{"compound": "Ta₉Cu", "space_group": "Cmmm", "method": "GAM", "N(E) within ~0.2 eV of E_F [states/eV per atom]": 1.213}
{"compound": "La4As2SbBi", "space_group": "P2/m", "system": "-2.4% uniaxial strain along [100]", "method": "r²SCAN", "N(E) within ~0.2 eV of E_F [states/eV per atom]": 0.089, "total energy per atom referenced to zero strain [meV/atom]": 4.635, "σ_uniaxial (tensile > 0) [GPa]": -1.815}
{"compound": "ScNiNS", "space_group": "P4/mmm", "method": "r²SCAN+SOC", "N(E) within ~0.2 eV of E_F [states/eV per atom]": 0.368}
{"compound": "MnCoZn₂", "space_group": "I4/mmm", "system": "P = 6 GPa", "method": "GGA-PBEsol", "N(E) within ~0.2 eV of E_F [states/eV per atom]": 0.564, "⟨v_F⟩ [10⁵ m/s]": 4.235, "spin polarization ratio near the Fermi energy [%]": -37.31, "highest spin magnetic moment among all atomic sites [μ_B]": 3.120, "orbital magnetic moment μ_L of the most magnetic species [μ_B]": 0.015}
{"compound": "Ni₂Ge", "space_group": "P4/nmm", "system": "(001) biaxial strain, ε = +1%", "method": "r²SCAN", "N(E) within ~0.2 eV of E_F [states/eV per atom]": 0.266, "total energy per atom referenced to zero strain [meV/atom]": 1.847, "average of the two in-plane principal stresses (tension taken as positive) [GPa]": 2.562}
{"compound": "TiWAl₆", "space_group": "C2/m", "system": "-1% axial strain in the [100] direction", "method": "WC", "N(E) within ~0.2 eV of E_F [states/eV per atom]": 0.237}
{"compound": "LaPtAs", "space_group": "I4₁md", "method": "r²SCAN+rVV10", "N(E) within ~0.2 eV of E_F [states/eV per atom]": 0.414}
{"compound": "VIr₄Pd₃", "space_group": "I4/mmm", "method": "v2-sregTM", "N(E) within ~0.2 eV of E_F [states/eV per atom]": 0.891}
{"compound": "ScNi₄Li", "space_group": "F4̄3m", "method": "HSE", "remark": "doubtful: the average over energy may be far from the value at the Fermi level itself, and can even change the other way", "N(E) within ~0.2 eV of E_F [states/eV per atom]": 0.497}
{"compound": "Sc2ZrTiCo4", "space_group": "P4/mmm", "method": "r²SCAN", "remark": "doubtful", "N(E) within ~0.2 eV of E_F [states/eV per atom]": 0.387, "spin polarization ratio near the Fermi energy [%]": 58.54, "highest spin magnetic moment among all atomic sites [μ_B]": 1.272}
{"compound": "W2CoAg4Cu", "space_group": "P4/mmm", "system": "on the lattice of W2CoPt4Cu", "method": "TM", "N(E) within ~0.2 eV of E_F [states/eV per atom]": 0.953, "spin polarization ratio near the Fermi energy [%]": -29.41, "highest spin magnetic moment among all atomic sites [μ_B]": 1.941}
{"compound": "NbNi₂", "space_group": "Immm", "system": "+3.6% [001]/[100] shear strain", "method": "GGA-PBEsol", "N(E) within ~0.2 eV of E_F [states/eV per atom]": 0.729, "⟨v_F⟩ [10⁵ m/s]": 3.965, "total energy per atom referenced to zero strain [meV/atom]": 2.646, "stress in shear [GPa]": 1.782}